First-principles data

crystal	symmetry	system	method	result
Ti6Rh7Al16	Fm-3m	(111) surface, ending in 3 Ti over 3 Al and, on the other side, ending in 3 Al over Al	r²SCAN	mean surface energy 1.79 J/m²; mean tensile surface stress averaged over directions 1.1 N/m
Ni3P	I-4	(101) surface, ending in half a plane of Ni over Ni and NiP and, on the other side, ending in half a plane of Ni over P and Ni	r²SCAN	mean surface energy 1.92 J/m²; mean tensile surface stress averaged over directions 2.2 N/m
Be2Sn2AsP3	C2	(11-1) surface, ending in As over BeSn and, on the other side, ending in P over Sn	r²SCAN	mean surface energy 0.94 J/m²; empty surface states below conduction bottom 0.44 eV; mean tensile surface stress averaged over directions 0.5 N/m
Sr3InO	Pm-3m	(1 0 0) surface plane, top layer SrIn, then Sr2O and, on the other side, top layer Sr2O, then SrIn	r2SCAN+rVV10	mean surface energy 0.73 J/m²; mean tensile surface stress averaged over directions 0.9 N/m
huntite-type SmFe3(BO3)4	-	(10-11) surface plane, top layer O, then O and Fe and, on the other side, top layer O, then O and B	r2SCAN+U	mean surface energy 0.86 J/m²; filled surface states above valence top 0.77 eV; mean tensile surface stress averaged over directions 2.2 N/m
L10 MnPd	P4/mmm	(0 0 1) surface plane, top layer Mn, then Pd and, on the other side, top layer Pd, then Mn	r²SCAN	mean surface energy 1.93 J/m²; mean tensile surface stress averaged over directions 1.0 N/m
MgCd2ZnSe4	I-4	(0 0 1) surface plane, top layer Mg (out of MgCd), then 2 Se and, on the other side, top layer Cd (out of MgCd), then 2 Se	r2SCAN+rVV10	mean surface energy 0.75 J/m²; filled surface states above valence top 0.61 eV; mean tensile surface stress averaged over directions -0.4 N/m
C26H22Bi2Br6S4	P-1	(010) surface, ending in H over H, C, H, H, CHS, 2 C (out of C2Br) and C and, on the other side, ending in Br (out of C2Br) over 2 Br, H, H, C, Bi, Bi, H, H and CHS	r2SCAN+rVV10	mean surface energy 0.17 J/m²; filled surface states above valence top 0.28 eV; empty surface states below conduction bottom 0.18 eV; mean tensile surface stress averaged over directions 0.0 N/m
CuAu-type MgIn	-	(1 0 0) surface plane, top layer Mg, then In and, on the other side, top layer In, then Mg	r²SCAN	mean surface energy 0.69 J/m²; mean tensile surface stress averaged over directions 0.8 N/m
C40 TaSi2	P6_222	(10-10) surface plane, top layer Ta, then 2 Si and, on the other side, top layer 2 Si, then Si	r²SCAN	mean surface energy 2.42 J/m²; mean tensile surface stress averaged over directions 1.2 N/m
L21 Ni2VAl	-	(1 0 0) surface plane, top layer VAl, then 2 Ni and, on the other side, top layer 2 Ni, then VAl	r²SCAN	mean surface energy 2.70 J/m²; mean tensile surface stress averaged over directions 3.4 N/m
LaMnIrGe2	I-4m2	(1 0 3) surface plane, top layer Ir, then Ge and, on the other side, top layer Mn, then Ge	r²SCAN	mean surface energy 1.14 J/m²; mean tensile surface stress averaged over directions 0.3 N/m
BaCaGa4O8	Imm2	(1 0 0) surface plane, top layer BaCaO2, then O and, on the other side, top layer O, then Ga2O2	r²SCAN	mean surface energy 1.16 J/m²; filled surface states above valence top 1.06 eV; empty surface states below conduction bottom 0.21 eV; mean tensile surface stress averaged over directions -0.3 N/m
Sc3WO7	C222_1	(0 1 1) surface plane, top layer 3 O, then 2 O	r2SCAN+U	mean surface energy 0.76 J/m²; mean tensile surface stress averaged over directions 3.3 N/m
MnCoRhGa	F-43m	(1 0 0) surface plane, top layer CoRh, then MnGa and, on the other side, top layer MnGa, then CoRh	r²SCAN	mean surface energy 2.26 J/m²; mean tensile surface stress averaged over directions 2.3 N/m
ZnGeAsP	I212121	(011) surface, ending in As over Zn and, on the other side, ending in Zn over P	r²SCAN	mean surface energy 1.00 J/m²; mean tensile surface stress averaged over directions 1.4 N/m
Zr5S8	R-3m	(0001) surface plane, top layer Zr, then 3 S and, on the other side, top layer 3 S, then S	r²SCAN	mean surface energy 0.56 J/m²; mean tensile surface stress averaged over directions -0.6 N/m
Sr11In7	Fm-3m	(1 1 1) surface plane, top layer Sr, then In and, on the other side, top layer In, then 3 Sr	r²SCAN	mean surface energy 0.48 J/m²; mean tensile surface stress averaged over directions 0.6 N/m
CeCr2Al20	Fd-3m	(111) surface, ending in Ce over 3 Al and, on the other side, ending in 3 Al over 3 Al and 6 Al	r²SCAN	mean surface energy 1.08 J/m²; mean tensile surface stress averaged over directions 2.0 N/m
Sr6Cr2RuO12	C2/m	(1 1 0) surface plane, top layer O, then Sr, O, CrO, O, Sr, O, Sr, O and RuO and, on the other side, top layer Sr, then O, CrO, O, Sr, O, Sr, O and RuO	r²SCAN	mean surface energy 1.10 J/m²; mean tensile surface stress averaged over directions 0.4 N/m
Zr2Ni7	C2/m	(0 1 0) surface plane, top layer 2 Ni, then 2 Ni and 2 Ni and, on the other side, top layer Zr2Ni, then 2 Ni	r²SCAN	mean surface energy 2.47 J/m²; mean tensile surface stress averaged over directions 0.8 N/m
Ni3Pt4	R3	(11-20) surface plane, top layer Ni, then Pt, Ni and Pt and, on the other side, top layer Ni, then Pt and Pt	r²SCAN	mean surface energy 1.93 J/m²; mean tensile surface stress averaged over directions 1.4 N/m
Heusler MgNi2In	-	(1 0 0) surface plane, top layer 2 Ni, then MgIn and, on the other side, top layer MgIn, then 2 Ni	r²SCAN	mean surface energy 1.79 J/m²; mean tensile surface stress averaged over directions 1.4 N/m
Ca3Rh4Al12	P6_3/mmc	(0001) surface plane, top layer 3 Al, then Rh4Al2 and, on the other side, top layer Ca3Al4, then 3 Al	r²SCAN	mean surface energy 1.47 J/m²; mean tensile surface stress averaged over directions 1.1 N/m